First-principles data

CeS₈Tl₄Y₃ (No. 166) | r²SCAN+rVV10 | mean Bader charge (Tl) 0.61 e | mean Bader charge (Ce) 1.86 e | mean Bader charge (Y) 2.02 e | mean Bader charge (S) -1.30 e
AgNi₄Sc (No. 216) | r2SCAN meta-GGA | reflectance (450 nm) 52 % | reflectance (550 nm) 61 % | reflectance (633 nm) 67 % | reflectance (650 nm) 67 %
GeO₆V₂ (No. 2) | r²SCAN+U | mean Bader basin volume (Ge) 6.1 Å³ | mean Bader basin volume (V) 6.9 Å³ | mean Bader basin volume (O) 12.2 Å³
AuNiY (No. 12) | r2SCAN meta-GGA | formation energy -0.62 eV per atom
ordered Hf₀.₂₅Zr₀.₇₅Ru (No. 166) | r2SCAN meta-GGA | colour CIELAB (L*) 76 | colour CIELAB (a*) 2 | colour CIELAB (b*) 3 | colour CIELAB (C*) 3
InNbO3 (R-3) | r2SCAN meta-GGA | mean Bader basin volume (In) 31.9 Å³ | mean Bader basin volume (Nb) 9.2 Å³ | mean Bader basin volume (O) 15.2 Å³
Bi₃LaY₂ (No. 71) | r²SCAN+rVV10 | states at Fermi level with spin-orbit coupling 0.15 per eV per atom
CmTiO₄ (No. 13) | r2SCAN meta-GGA | sizes of spin moments (with spin-orbit coupling, Cm) 5.64 μB | sizes of spin moments (with spin-orbit coupling, O) 0.10 μB | net spin moment (with spin-orbit coupling) 5.83 μB per formula unit
UO2Br (Cmcm) | r²SCAN+rVV10 | largest spin moment within a sphere 0.87 μB
AsBa₂MgSb (No. 36) | r²SCAN+rVV10 | elastic constant (C44) 19.5 GPa | elastic constant (C55) 27.1 GPa | elastic constant (C66) 24.6 GPa
Cl₂I₂ORb₆ (No. 12) | r²SCAN+rVV10 | volume 41.0 Å³ per atom
CaF₅Mn (No. 15) | r²SCAN+U | elastic constant (C46) -6.8 GPa
Au₄In₂LaMg (No. 166) | r2SCAN meta-GGA | interband ε2 (3 eV) 10 | interband ε2 (5 eV) 5.2
C₇H₈N₂S (No. 14) | r²SCAN+rVV10 | electrons per atom (filled shells, C 2p) 2.8 | band centre from the valence band top (filled shells, C 2p) -5.27 eV | electrons per atom (filled shells, H 1s) 0.7 | band centre from the valence band top (filled shells, H 1s) -6.31 eV | electrons per atom (filled shells, N 2p) 3.8 | band centre from the valence band top (filled shells, N 2p) -4.11 eV
Bi6HfO8(PO4)2 (C2) | r²SCAN shifted to the HSE06 gap | onset of direct absorption at 1 per μm 4.22 eV | calculated onset above band gap 0.10 eV | onset of direct absorption at 10 per μm 5.19 eV | direct absorption at 589 nm 0.00 per μm | efficiency of an ideal solar cell 0.5 μm thick by direct absorption 0.0 %
B₄Mo₂Nb (No. 71) | r2SCAN meta-GGA | resistivity times mean free path along worst axis 11.1 ×10⁻¹⁶ Ω m²